DFT results

Q: What does DFT-r2SCAN give for an O atom (bonded to 1 Ga and 3 Zn; 3.41 Å from the defect) at interstitial H (charge -1; as a hydroxyl; nearest metals Zn at 2.5 Å, Zn at 2.5 Å, Ga at 2.7 Å, In at 2.9 Å and Ga at 3.0 Å) in amorphous InGaZnO4 (remark: not checked against measurements; a learned potential made the glass; it may ionize in a larger cell; metals trap two of the electrons, and in HSE06 such forms are almost never as stable as charge +1; without the cell's charged background, about 0.2 eV higher per unit of positive charge; with the core hole its sign may differ)?
A: The O 1s BE shift (initial state only) vs. mean O BE of the defect-free film is -0.01 eV and the change in the atom's initial-state O 1s binding energy on introducing the defect is 0.03 eV.